Simulation summary

Calculations on Mg2SiO4 [Fd-3m] with DFT-r2SCAN (remark: with most of the surface rearranged) yield a Wulff shape elongation of 1, a flatness of the Wulff construction of 1, a dominant facet family's share of the equilibrium crystal shape (ECS) area of 61 %, a mean surface energy of the equilibrium morphology of 1.75 J m-2, a formation energy E$_f$ of 5 nm NPs of -2.911 eV/atom and a Wulff shape sphericity Ψ of 0.962.